At the optB86b-vdW level, a slab cut parallel to the (0001) plane of ordered Mg0.75Cd0.25 (roughly 10 Å in thickness, outermost Cd sites occupied by Pd) shows a work function of 4.01 eV. According to HSE06+D3(BJ), the (0001) surface of In2O3 (P3121) (9.8 Å film) has an ionization energy of 7.96 eV. Experiment gives In2O3 (Ia-3) an ionisation energy of 8.15 eV.